First-principles data

When (001) cleavage through a layer of substitutional In on Si sites in MoSi₂ in I4/mmm (C11b structure with 2.44 In atoms per nm² (equivalently 1 per 4 2D primitive cells), neutral cell, separation between planes 1.33 Å apart, both cleavage faces terminated by Si) is calculated with PBEsol on rescaled r2SCAN geometries (remark: not checked against measurements; may be of another magnetic state), the change in the relaxed work of separation per In atom (its segregation energy from the crystal to the new surface, negative if it embrittles) is -2.29 eV, the relative change in the relaxed work of separation (from the pure crystal's) is -17.1 % and the relaxed work of separation (both faces together) is 4.37 J/m².